Cs2CrPu3O12 (#166) / r2SCAN shifted to the HSE06 gap / calculated offset of the absorption onset above the band gap 0.15 eV / energy at which direct absorption first reaches 10 per micrometre 2.32 eV / α at 589 nm (direct transitions only) 2.5 per μm / theoretical maximum power conversion efficiency of a 0.5 μm thick solar cell from direct absorption 20.5 %
K2ThW3O12 (#166) / r2SCAN + spin-orbit coupling / spin splitting of the valence band 0.00 meV / valence-band spin-splitting constant 0.00 eV Å / spin splitting ΔCB 0.00 meV / spin-splitting parameter α of the conduction band 0.00 eV Å
Ba2IrInN (P4/mmm) / r2SCAN+rVV10 / density of states at the Fermi level with spin-orbit coupling 0.52 per eV per atom
ScPt4In3 (#139) / DFT (r2SCAN) / elastic stiffness constant C11 222 GPa / elastic stiffness constant C12 104 GPa / elastic stiffness constant C13 145 GPa / elastic stiffness constant C33 193 GPa / elastic stiffness constant C44 65.1 GPa / elastic stiffness constant C66 1.9 GPa
SmMoO4F (#14) / DFT (r2SCAN) / bulk modulus B 85 GPa
CsCdZnCl5 (C2/c) / hybrid DFT (HSE06) / calculated band gap 4.74 eV
Rh2TeSCl2 (Cm) / hybrid DFT (HSE06) / calculated band gap 1.81 eV
Sc2Pd4GaSi (#38) / DFT (r2SCAN) / elastic stiffness constant C44 82.0 GPa / elastic stiffness constant C55 49.2 GPa / elastic stiffness constant C66 74.2 GPa
C24H30S2Se4 (#2) / r2SCAN+rVV10 / mean C Bader volume 9.3 Å3 / mean H Bader volume 6.7 Å3 / mean Se Bader volume 29.1 Å3 / mean S Bader volume 24.5 Å3
LuPdAl (P-62m) / DFT (r2SCAN) (remark: metallic, and in good metals electrons carry most of the heat) / B/G 3.83 / speed of longitudinal sound waves 4.06 km/s / shear wave velocity 1.79 km/s / average sound velocity 2.02 km/s / Debye temperature 226 K / minimum phonon thermal conductivity 0.60 W/m-K
ReBrCl6 (#15) / r2SCAN+rVV10 shifted to the HSE06 gap / calculated offset of the absorption onset above the band gap 0.03 eV / energy at which direct absorption first reaches 10 per micrometre 2.14 eV / α at 589 nm (direct transitions only) 4.1 per μm / theoretical maximum power conversion efficiency of a 0.5 μm thick solar cell from direct absorption 28.9 %
Sr2MnReO6 (P21/c) / r2SCAN+U / net magnetic moment μ 0.40 μ_B/atom [experiment: saturation moment per atom = 0.28 μB (double perovskite, 4.2 K, at 5 T)]
NHS2O4Cl2 (#14) / r2SCAN+rVV10 / per-atom electron population of the occupied Cl(3p) states 5.1 / centroid of the occupied Cl 3p PDOS (E_VBM = 0) -1.48 eV / per-atom electron population of the occupied O(2p) states 4.7 / centroid of the occupied O 2p PDOS (E_VBM = 0) -2.68 eV
MnAmSbO6 (#163) / r2SCAN+U / electron eff. mass (ab plane) 3.1 mₑ / electron effective mass along the c axis 2.9 mₑ
RbNaMgO2 (C2/c) / DFT (r2SCAN) / E_above_hull 0.0 meV/atom / E_coh per atom 3.77 eV atom⁻¹ / D_calc 3.46 g/cc
Y3IrPd2Sn3 (P-62m) / DFT (r2SCAN) / wavelength of the reflectance dip 460 nm / reflectivity at the dip 42 %